First-principles data

r2SCAN run on LaYRu4Si4 (P4/mmm) finished: average energy of a set of vacancies = 2.98 eV
r²SCANh run on Cu12Hg5BeIn12S30 (Cm, No. 8) finished: mass density = 5.26 g/cm3, E_compound − E_competing phases = 20 meV atom⁻¹
RPBE run on Pd2Cu (P-3m1), (0001) surface, slab: large finished: O adsorption energy (RPBE) = 1.73 eV, ΔE_ads(OH) at the RPBE level = 1.13 eV, O adsorption energy minus OH adsorption energy (RPBE) = 0.60 eV
r2SCAN run on mercury zinc beryllium telluride Hg2ZnBeTe4 (I-42m, No. 121) finished: enthalpy of formation = -0.33 eV/atom